Calculated properties

DyPd4P3 (P4/mmm) | r2SCAN (remark: 4f moments left out) | net moment: 0.00 μB/atom
Sr2ZnO3 (C2/c) | r2SCAN | net moment: 0.00 μB/atom
Hf$_{8}$C$_{4}$N (R$\bar{3}$m) | r2SCAN | net moment: 0.00 μB/atom
Ti$_{3}$V$_{2}$O$_{9}$ (C2/c) | HSE06 | net moment: 0.00 μB/atom